Compound  Symmetry  Theory  Calculated Kohn–Sham gap of the α-NaFeO2-type polymorph [eV]
InSn2Sb  I-42d, No. 122  the relaxation of a second structure type (r2SCAN+rVV10)  0.00